Q: What does rev-vdW-DF2 give for Rb2TlTaSe4 (space group I-42m)?
A: The formation enthalpy is -1.0 eV/atom.

Q: What does r²SCAN give for HfWO5 (space group Amm2)?
A: The formation enthalpy is -2.8 eV/atom.

Task: estimate the r²SCAN+rVV10 result for InSbSSe2 (space group P3m1).
Answer: formation enthalpy -0.5 eV/atom

Task: estimate the r²SCAN result for RbLiO6 (space group C2/m).
Answer: formation enthalpy -0.5 eV/atom

Q: What does GGA-PBEsol give for Eu2Ag2Al (space group Immm)?
A: The formation enthalpy is -0.3 eV/atom.

Task: estimate the PET-OMAD-S+D3(BJ) (machine-learned potential) result for AuC4N3 (space group Ima2) (remark: doubtful: it relaxed to a cell whose proportions differ from the given one's by over 8%).
Answer: formation enthalpy 0.6 eV/atom

Q: What does PET-OMAD-S (machine-learned potential) give for ordered ZnS0.5Se0.5 (space group P63mc)?
A: The formation enthalpy is -0.7 eV/atom.

Task: estimate the HSE06 result for HfZrPtTeS5 (space group Cm) (remark: doubtful: it includes the strain energy of another functional's geometry).
Answer: formation enthalpy -1.2 eV/atom

Q: What does SevenNet-l3i5 (machine-learned potential) give for ordered Al0.4In0.6P0.8Sb0.2 (space group R3m)?
A: The formation enthalpy is -0.3 eV/atom.

Task: estimate the RPA@r²SCAN result for CaWF6 (space group P312).
Answer: formation enthalpy -3.0 eV/atom

Q: What does MACE-MPA-0 (machine-learned potential) give for Cs2SnS2O8 (space group R-3m)?
A: The formation enthalpy is -1.8 eV/atom.

Q: What does TPSS give for GaAl4As2Bi3 (space group I-4m2)?
A: The formation enthalpy is 0.0 eV/atom.

Q: What does SevenNet-0 (machine-learned potential) give for Ni2Ga2Ge (space group P-3m1)?
A: The formation enthalpy is -0.3 eV/atom.

Task: estimate the rVV10 result for ordered Ta2CSeTe0.5S0.5 (space group Cm).
Answer: formation enthalpy -0.7 eV/atom

Q: What does PET-MAD-S 1.6 (machine-learned potential) give for Cs3TaTe2Po2 (space group Fmm2)?
A: The formation enthalpy is -0.9 eV/atom.

Q: What does LDA give for Sc2AsPSe8 (space group P1) (remark: doubtful: it includes the strain energy of another functional's geometry)?
A: The formation enthalpy is -0.6 eV/atom.

Q: What does HSE06 give for Zn2Hg2SSe2Te (space group Pmm2)?
A: The formation enthalpy is -0.5 eV/atom.

Task: estimate the MACE-MPA-0 (machine-learned potential) result for AgMgZn4 (space group P-6).
Answer: formation enthalpy -0.1 eV/atom

Q: What does BEEF-vdW give for SrCu2GeP (space group I4mm) (remark: doubtful: it includes the strain energy of another functional's geometry)?
A: The formation enthalpy is -0.5 eV/atom.

Q: What does GGA-PBEsol give for HfTi2C3 (space group P-3m1)?
A: The formation enthalpy is -0.6 eV/atom.

Task: estimate the r²SCAN+D3(BJ) result for Li5AgIn2Al4Se12 (space group I-4).
Answer: formation enthalpy -1.1 eV/atom

Q: What does rev-vdW-DF2 give for In7P3Bi2Sb2 (space group R3m) (remark: doubtful: it includes the strain energy of another functional's geometry)?
A: The formation enthalpy is 0.0 eV/atom.

Task: estimate the r²SCAN result for SrCa2N2 (space group P-3m1).
Answer: formation enthalpy -0.8 eV/atom

Q: What does SevenNet-0 (machine-learned potential) give for BeGeN2 (space group I-42d)?
A: The formation enthalpy is -0.7 eV/atom.